{"compound": "rhombohedral Pb3GeSi10", "space_group": "R3m", "method": "r2SCAN", "DOS near EF (about ±0.4 eV) [states/eV per atom]": 0.117}
{"compound": "monoclinic HfPtSe2Te2", "space_group": "Cm", "method": "r2SCAN", "DOS near EF (about ±0.4 eV) [states/eV per atom]": 0.159}
{"compound": "La2Rh2Au", "space_group": "P2/m", "method": "HSE06", "DOS near EF (about ±0.4 eV) [states/eV per atom]": 0.458}
{"compound": "Sc4Ag4AlGa3", "space_group": "Imm2", "method": "HSE06", "DOS near EF (about ±0.4 eV) [states/eV per atom]": 0.493}
{"compound": "Hf2ZrIr6Pt3", "space_group": "C2/m", "system": "+1.5% biaxial strain in the (001) plane, other dimensions held", "method": "LDA", "DOS near EF (about ±0.4 eV) [states/eV per atom]": 0.576}
{"compound": "Zr3N2S", "space_group": "P63/mmc", "method": "PBEsol", "DOS near EF (about ±0.4 eV) [states/eV per atom]": 0.299, "GH [GPa]": 135.3, "polycrystalline Young's modulus (Hill) [GPa]": 336.6, "single-crystal elastic constant C11 [GPa]": 363.1, "single-crystal elastic constant C12 [GPa]": 132.9, "single-crystal elastic constant C13 [GPa]": 150.5}
{"compound": "orthorhombic ordered Ba0.5Sr0.5AgGa3", "space_group": "Amm2", "method": "r2SCAN+D4", "DOS near EF (about ±0.4 eV) [states/eV per atom]": 0.356, "mixing energy relative to BaAgGa3 and SrAgGa3 in the I4mm structure [meV atom⁻¹]": 0.722}
{"compound": "rhombohedral Cu3Sn2Pb", "space_group": "R32", "method": "N12", "DOS near EF (about ±0.4 eV) [states/eV per atom]": 0.361}
{"compound": "hexagonal Ta2TiN3", "space_group": "P-62c", "method": "LAK", "DOS near EF (about ±0.4 eV) [states/eV per atom]": 0.241}
{"compound": "Hf3ZrMo2N6", "space_group": "P-6m2", "method": "PBEsol", "DOS near EF (about ±0.4 eV) [states/eV per atom]": 0.518, "GH [GPa]": 113.1, "polycrystalline Young's modulus (Hill) [GPa]": 301.0, "single-crystal elastic constant C11 [GPa]": 483.4, "single-crystal elastic constant C12 [GPa]": 179.4, "single-crystal elastic constant C13 [GPa]": 209.8}
{"compound": "Co4CuAgAl4", "space_group": "Pm", "method": "optB86b-vdW", "DOS near EF (about ±0.4 eV) [states/eV per atom]": 0.852, "spin polarization around the Fermi energy [%]": -28.55, "maximum local spin moment [μB]": 0.909}
{"compound": "YPdIn", "space_group": "P-62m", "method": "PBEsol", "DOS near EF (about ±0.4 eV) [states/eV per atom]": 0.611, "highest Γ-point phonon frequency of the simulation cell [cm^-1]": 175.1}
{"compound": "monoclinic LuWO4", "space_group": "P2/c", "system": "at 15 GPa", "method": "r2SCAN+SOC", "DOS near EF (about ±0.4 eV) [states/eV per atom]": 0.421}
{"compound": "orthorhombic YCuIn3", "space_group": "Fmm2", "method": "HSE06", "DOS near EF (about ±0.4 eV) [states/eV per atom]": 0.214}
{"compound": "trigonal TiMo3Si2C6", "space_group": "P3m1", "system": "-0.75% [0001] uniaxial strain", "method": "PBEsol", "DOS near EF (about ±0.4 eV) [states/eV per atom]": 0.430, "strain energy [meV atom⁻¹]": 0.593, "uniaxial stress σ (positive in tension) [GPa]": -2.325}
{"compound": "tetragonal Nb2IrPt5", "space_group": "I4/mmm", "method": "r2SCAN", "DOS near EF (about ±0.4 eV) [states/eV per atom]": 0.871, "highest Γ-point phonon frequency of the simulation cell [cm^-1]": 171.1, "mixing energy relative to NbIr3 and NbPt3 in the Pm-3m structure [meV atom⁻¹]": -9.026}
{"compound": "orthorhombic LuPdAs", "space_group": "Pnma", "method": "PBEsol", "DOS near EF (about ±0.4 eV) [states/eV per atom]": 0.119, "GH [GPa]": 62.59, "polycrystalline Young's modulus (Hill) [GPa]": 161.3, "highest Γ-point phonon frequency of the simulation cell [cm^-1]": 217.1, "polycrystalline Poisson's ratio ν (Hill average)": 0.288, "speed of sound (longitudinal, polycrystalline) [km s⁻¹]": 4.356}
{"compound": "monoclinic NiW3B4", "space_group": "Cm", "method": "r2SCAN+rVV10", "DOS near EF (about ±0.4 eV) [states/eV per atom]": 0.348}
{"compound": "ThCr2Si2-type GdIr2Si2", "method": "MGGAC", "DOS near EF (about ±0.4 eV) [states/eV per atom]": 0.293, "maximum local spin moment [μB]": 6.891}
{"compound": "Ag2CuAl", "space_group": "P4/mmm", "method": "OFR2", "DOS near EF (about ±0.4 eV) [states/eV per atom]": 0.294}
{"compound": "Ti2NbV2Fe", "space_group": "C2/m", "method": "PBEsol", "DOS near EF (about ±0.4 eV) [states/eV per atom]": 0.990, "GH [GPa]": 61.15, "polycrystalline Young's modulus (Hill) [GPa]": 164.5, "highest Γ-point phonon frequency of the simulation cell [cm^-1]": 387.2, "mixing energy relative to Ti2V3Fe and Ti2Nb3Fe in the R-3m structure [meV atom⁻¹]": 23.92, "polycrystalline Poisson's ratio ν (Hill average)": 0.345}
{"compound": "orthorhombic ZrAuAl", "space_group": "Cmcm", "method": "optB88-vdW", "DOS near EF (about ±0.4 eV) [states/eV per atom]": 0.730}
{"compound": "orthorhombic LaSnSiSb", "space_group": "Pmmm", "method": "LAK", "remark": "doubtful", "DOS near EF (about ±0.4 eV) [states/eV per atom]": 0.528}
{"compound": "cubic TiAl3", "method": "LAK", "DOS near EF (about ±0.4 eV) [states/eV per atom]": 0.518}